DFT results

Formula, Symmetry, Case, Theory, Result
Cu6Pd3Te5 (copper palladium telluride), I4/mmm, -, r2SCAN+rVV10, shear modulus 25 GPa; Young's modulus 69 GPa
CuBe2AlS4, I-4, -, r²SCAN, volume 16.3 Å³ per atom
LaThRu2As2O2, P4mm, -, isotropic Eliashberg theory in r2SCAN, superconducting temperature by isotropic Eliashberg theory 0.0 K
intermetallic Co4GaAl3, Im-3m, -, r²SCAN, net moment 0.00 μB per atom
GeSiBr, P-3m1, "temperature: 300, bands: hse06, carriers: electrons, doping: 19", phonons at Γ and the response to a field (r2SCAN+rVV10), "static permittivity, as AMSET was given it 8.0; polar phonon's effective energy 15 meV"
BaTiOF4, Cc, -, r2SCANh, net moment 0.00 μB per atom
InAl2Sb3 (indium aluminum antimonide), Imm2, -, r2SCAN+rVV10, energy of formation -0.22 eV per atom
CuBe2BS4, I-42m, -, HSE06, energy of formation -0.83 eV per atom
Ge7Si, Pm, -, r²SCAN, bulk modulus 71 GPa
RuTe2, Pnnm, "temperature: 300, grain: 50", "Boltzmann equation in PET-MAD, on a structure that the potential relaxed and DFT didn't", share of the lattice thermal conductivity that is tunnelling between modes at 300 K by the Boltzmann equation in a learned potential 0.29 %; share of the heat-carrying phonons' scattering that is by four-phonon collisions at 300 K by the Boltzmann equation in a learned potential 6.6 %; free path beyond which half of the heat is carried at 300 K by the Boltzmann equation in a learned potential 54.9 nm; lattice thermal conductivity along a at 300 K by the Boltzmann equation in a learned potential 17.74 W/(m K); lattice thermal conductivity along b at 300 K by the Boltzmann equation in a learned potential 18.00 W/(m K); lattice thermal conductivity along c at 300 K by the Boltzmann equation in a learned potential 21.75 W/(m K)
Li2AcAlS4 (lithium actinium aluminum sulfide), P3_121, -, r²SCAN, bulk modulus 50 GPa
MgCdZn2As4, P21, -, r²SCAN, net moment 0.00 μB per atom